AlCa<sub>3</sub>N<sub>3</sub> (space group P2<sub>1</sub>/c), (100) surface plane by r2SCAN+rVV10 → surface energy σ 1.18 J/m2
Mn<sub>3</sub>Cu<sub>2</sub>O<sub>8</sub> (space group C2/m) by r2SCAN+U → formation energy from the elements -1.52 eV per atom